formula & space group & system & functional & d(Ge–N) for the nearest N atom among the neighbours of Ge and of its original site [Å] & k$_{stretch}$(Ge–N) for the N closest to Ge among those adjacent to it or to its initial site [eV/Å²] & interatomic distance from Ge to each of its 2nd to 3rd nearest N among the neighbours of Ge and of its original site [Å] & Ge–N bond-stretching force constant k (2nd–3rd closest N among the neighbours of Ge and of its original site) [eV/Å²] & interatomic distance between Ge and the 4th nearest of the nitrogen atoms neighboring it or its starting position [Å] & Ge–N bond-stretching force constant (4th closest N atom among the neighbours of Ge and of its original site) [eV/Å²] \\
\hline
beta-Si3N4 & P63/m & Ge on Si's site, charge -2, Ge relaxed off the site, like an interstitial beside a vacancy & DFT-r2SCAN & 1.95 & 9.5 & 2.01 & 6.6 & 3.44 & -0.6 \\